Calculated properties

Compound & Symmetry & System & Functional & Remark & Result \\
\hline
MnInO3 & P6_3/mmc & -0.8% biaxial strain in the (0001) plane & GGA-PBEsol & not the ground state & ε_zz (z normal to the (0001) plane) 0.720 % \\
Al4In2N5Sb & P3m1 & at 3 GPa & rev-vdW-DF2 & - & D(E) averaged from about 0.4 eV below to about 0.4 eV above E_F 0.113 states/eV per atom \\